Calculated properties

* α-cristobalite SiO2(101) terminated by 4.9 non-geminal single silanol groups per nm², reaction O-Si(OEt)3* → O-SiH(OEt)2* + MeCH=O (β-hydride elimination; following O-H* + Si(OEt)4 → O-Si(OEt)3* + EtOH; the grafted Si is bonded to one O of the surface), 1.63 nm² cell: ωB97M-V//r2SCAN+rVV10 (remark: not checked against measurements) overall reaction energy, products separated 2.33 eV, ΔE_rxn (adsorbed products, before desorption) 1.90 eV, E_des of the gaseous product 0.44 eV
* decomposition of adsorbed Mo(C6H6)2 to adsorbed Mo(C6H6) and adsorbed C6H6 on the Mo(321) surface: r2SCAN+rVV10//rev-vdW-DF2 (remark: this method puts whole depositions too far uphill; an adsorbate's ring lies on the surface, and has nearly left its metal) reaction energy E_rxn, non-interacting separate adsorbates -0.81 eV
* amorphous LaAlO3, reaction La-O + CH3OH → La-OCH3 + H-O of one molecule with one La-O bond, lowest found in a search over such bonds: PBE0-D3(BJ) on r2SCAN+rVV10 geometries (remark: the same calculation in r2SCAN+rVV10 missed its lab check on reaction energies; a learned potential made the glass; the search is unsure in glasses with a metal; the attacked bond doesn't fully break) overall reaction energy from the free gas molecule and guest-free glass to the product (negative if downhill) -1.38 eV
* reaction Si3H8* + F* → SiH3SiH2SiH2* + HF* on Si-terminated ZrSi2(021) (axes c < a < b): optB88-vdW//rev-vdW-DF2 (remark: not checked against measurements; an adsorbed state has a lower form, perhaps behind a barrier; a pose with a barely broken bond is lower) reaction energy E_rxn, non-interacting separate adsorbates 0.30 eV
* amorphous La2Si2O7, reaction Si-O + H2 → Si-H + H-O of one molecule with one Si-O bond, lowest found in a search over such bonds: r2SCAN+rVV10 (remark: this method missed its lab check on reaction energies; a learned potential made the glass; the search is unsure in glasses with a metal) overall reaction energy from the free gas molecule and guest-free glass to the product (negative if downhill) 0.36 eV
* glassy SrTiO3, reaction Sr-O + HCl → Sr-Cl + H-O of one molecule with one Sr-O bond, mean over 3 typical bonds: r2SCAN on r2SCAN+rVV10 geometries (remark: the same calculation in r2SCAN+rVV10 missed its lab check on reaction energies; a learned potential made the glass; the search is unsure in glasses with a metal; at some sites the attacked bond doesn't fully break; at some sites it includes a lasting rearrangement of the glass) overall reaction energy from the free gas molecule and guest-free glass to the product (negative if downhill) -0.06 eV
* reaction Rh(acac)(cod)* + O* → Rh(cyclo[CH2CH2CHCHCH2CHCHCH])(acac)* + OH* on Rh(211), acac: acetylacetonate, cod: 1,5-cyclooctadiene: optB88-vdW//rev-vdW-DF2 (remark: this method puts whole depositions too far uphill; an adsorbate's ring lies on the surface, and has nearly left its metal) reaction energy E_rxn, non-interacting separate adsorbates -0.93 eV
* reaction Al(CH3)3* → Al(CH3)2* + CH3* on Al/Ni-terminated NiAl(110) precovered with 2.4 dmap per nm², 1.64 nm² cell, dmap: 1-dimethylamino-2-propoxide: optB88-vdW//rev-vdW-DF2 (remark: this method puts whole depositions too far uphill; the layer rearranges into a higher form than its reference, and a lower one may exist; the layer rearranges into a lower form than its reference; the layer has a lower arrangement that the search missed) reaction energy E_rxn, non-interacting separate adsorbates -0.18 eV